Palladium in an interstitial position in hafnon (HfSiO4) was studied in HSE06 (remark: a lower state may be missing; this method missed its lab check on levels), where its no-phonon line energy for electron trapping by the defect in charge state +1 equals 3.69 eV, its Franck–Condon shift for electron capture at charge +1 equals 1.25 eV, its average phonon energy for electron capture in charge state +1 equals 70 meV, its lower limit on the Huang–Rhys factor for electron capture by a center of charge +1 equals 17.8, its classical barrier height Eb for radiationless electron capture at defect charge +1 equals 1.19 eV and its peak emission energy Eem for electron capture at charge +1 (if radiative) equals 2.44 eV. Sr on Y's site in YAl3N4 in Cm (an ordered alloy) was studied in DD-RSH-CAM (remark: this method missed its lab check on levels), where its no-phonon line energy for electron trapping by the defect in charge state 0 equals 2.65 eV, its Franck–Condon shift for electron capture at charge 0 equals 0.88 eV, its average phonon energy for electron capture in charge state 0 equals 67 meV, its lower limit on the Huang–Rhys factor for electron capture by a center of charge 0 equals 13.2, its classical barrier height Eb for radiationless electron capture at defect charge 0 equals 0.89 eV and its peak emission energy Eem for electron capture at charge 0 (if radiative) equals 1.77 eV. Within HSE06, a substitutional molybdenum impurity at the aluminum site in ordered AlSb0.125As0.875 in F-43m, No. 216 (ordered alloy, 16e, local environment 3As+1Sb, average bond 2.49 Å) is found to have an E_ZPL (hole capture, initial charge 0) of 0.96 eV, an E_rel (h⁺ capture at q = 0) of 0.22 eV, a ⟨ħω⟩ (h⁺ capture, initial q = 0) of 28 meV, a Huang–Rhys factor S (lower bound, hole capture, q = 0) of 7.6, a classical NMP hole-capture barrier (initial charge state 0) of 0.64 eV and a luminescence band maximum for radiative capture of a hole by the defect with charge 0 of 0.74 eV. Within DD-RSH-CAM, Ta on Al's site in GaAl3P4 in P-43m (an ordered alloy) is found to have an E_ZPL (hole capture, initial charge 0) of 1.30 eV, an E_rel (h⁺ capture at q = 0) of 0.14 eV, a ⟨ħω⟩ (h⁺ capture, initial q = 0) of 44 meV, a Huang–Rhys factor S (lower bound, hole capture, q = 0) of 3.3, a classical NMP hole-capture barrier (initial charge state 0) of 2.32 eV and a luminescence band maximum for radiative capture of a hole by the defect with charge 0 of 1.16 eV. Within r²SCAN with HSE06 band edges, magnesium in an interstitial position in ordered In0.25Al0.75As in P-43m, No. 215 (ordered alloy) (remark: a lower state may be missing; the guest may have taken a host atom's site) is found to have an E_ZPL (hole capture, initial charge 0) of 1.38 eV, an E_rel (h⁺ capture at q = 0) of 0.71 eV and a photoluminescence linewidth at 300 K for recombination of a valence-band hole with the defect in charge state 0 of 0.45 eV. Within DD-RSH-CAM, a substitutional platinum impurity at the beryllium site in wurtzite BeO in P6_3mc, No. 186 is found to have an E_ZPL (hole capture, initial charge -1) of 5.98 eV, an E_rel (h⁺ capture at q = -1) of 1.10 eV, a ⟨ħω⟩ (h⁺ capture, initial q = -1) of 107 meV, a Huang–Rhys factor S (lower bound, hole capture, q = -1) of 10.3, a classical NMP hole-capture barrier (initial charge state -1) of 5.42 eV and a luminescence band maximum for radiative capture of a hole by the defect with charge -1 of 4.88 eV. Within HSE06, a substitutional silver impurity at the zinc site in ordered Mg0.125Zn0.875Se in F-43m, No. 216 (ordered alloy, Wyckoff position 4b, coordinated by 4 Se at an average distance of 2.47 Å) is found to have a no-phonon line energy for electron trapping by the defect in charge state 0 of 1.92 eV, a Franck–Condon shift for electron capture at charge 0 of 0.16 eV, an average phonon energy for electron capture in charge state 0 of 24 meV, a lower limit on the Huang–Rhys factor for electron capture by a center of charge 0 of 6.5, a classical barrier height Eb for radiationless electron capture at defect charge 0 of 4.98 eV and a peak emission energy Eem for electron capture at charge 0 (if radiative) of 1.77 eV. A substitutional lead impurity at the aluminum site in ordered Ga0.125Al0.875N in Cm, No. 8 (ordered alloy, Wyckoff position 2a, coordinated by 4 N at an average distance of 1.90 Å) was studied in HSE06 (remark: a charge may not be stable; this method missed its lab check on levels), where its E_ZPL (hole capture, initial charge 0) equals 3.38 eV, its E_rel (h⁺ capture at q = 0) equals 0.87 eV, its ⟨ħω⟩ (h⁺ capture, initial q = 0) equals 74 meV, its Huang–Rhys factor S (lower bound, hole capture, q = 0) equals 11.8, its classical NMP hole-capture barrier (initial charge state 0) equals 1.80 eV and its luminescence band maximum for radiative capture of a hole by the defect with charge 0 equals 2.51 eV. Within DD-RSH-CAM, a substitutional indium impurity at the tin site in Zn2SnO4 in P4_122, No. 91 (remark: a charge may not be stable; this method missed its lab check on levels) is found to have a no-phonon line energy for electron trapping by the defect in charge state 0 of 2.88 eV, a Franck–Condon shift for electron capture at charge 0 of 1.52 eV, an average phonon energy for electron capture in charge state 0 of 42 meV, a lower limit on the Huang–Rhys factor for electron capture by a center of charge 0 of 36.0, a classical barrier height Eb for radiationless electron capture at defect charge 0 of 0.30 eV and a peak emission energy Eem for electron capture at charge 0 (if radiative) of 1.36 eV. Within r²SCAN with HSE06 band edges + a polaron self-interaction correction, Be on Zr's site in HfZrO4 in P21 (an ordered alloy) (remark: a charge may not be stable) is found to have a no-phonon line energy for electron trapping by the defect in charge state -1 of 4.52 eV, a Franck–Condon shift for electron capture at charge -1 of 1.17 eV, an average phonon energy for electron capture in charge state -1 of 58 meV, a lower limit on the Huang–Rhys factor for electron capture by a center of charge -1 of 20.2, a classical barrier height Eb for radiationless electron capture at defect charge -1 of 2.41 eV and an emission bandwidth at 300 K for electron capture by a center of charge -1 of 0.68 eV. A substitutional lithium impurity at the indium site in ordered In0.5Al0.5P in P-4m2, No. 115 was studied in HSE06 (remark: may be too deep), where its no-phonon line energy for electron trapping by the defect in charge state -1 equals 1.67 eV, its Franck–Condon shift for electron capture at charge -1 equals 0.22 eV, its average phonon energy for electron capture in charge state -1 equals 38 meV, its lower limit on the Huang–Rhys factor for electron capture by a center of charge -1 equals 5.7, its classical barrier height Eb for radiationless electron capture at defect charge -1 equals 2.38 eV and its peak emission energy Eem for electron capture at charge -1 (if radiative) equals 1.45 eV. Within HSE06, a substitutional chromium impurity at the antimony site in stibnite (Sb2S3) (substitutional on Wyckoff letter c (multiplicity 4), sulfur coordination number 5, mean neighbour distance 2.70 Å) (remark: this method missed its lab check on levels) is found to have an E_ZPL (hole capture, initial charge -1) of 1.08 eV, an E_rel (h⁺ capture at q = -1) of 0.66 eV, a ⟨ħω⟩ (h⁺ capture, initial q = -1) of 28 meV, a Huang–Rhys factor S (lower bound, hole capture, q = -1) of 23.6 and a classical NMP hole-capture barrier (initial charge state -1) of 0.07 eV.